Computed values

- Cu2O(100) with 5.6 bridging OH per nm² (a model of copper's native oxide) versus methylated amorphous SiO2 (a model of SiOCH), with 2.8 Si-CH3 and 1.4 OH per nm², initial uptake of bis(ethylcyclopentadienyl)ruthenium after the inhibitor aniline (100 Pa; a layer with a one-molecule gap in each cell wherever it stays), precursor at 10 Pa: transition-state theory on optB88-vdW//r2SCAN+rVV10 (no better than guessing on published processes) (remark: r2SCAN+rVV10 missed its lab check on sticking probabilities; first steps on ideal surfaces, not a film's selectivity; one patch of a glass that a learned potential made; the slab may have a lower form; this approach missed its lab check on selectivity; uptake on SiOCH is rough; uptake on oxidised Cu is rough) decimal log of the ratio of uptake rates on oxidized Cu and on SiOCH at 250 °C 1.5, decimal log of the ratio of uptake rates on oxidized Cu and on SiOCH at 350 °C 1.0